Nb4B3C2 (#63) by r2SCAN -> net spin moment 0.00 μ_B/atom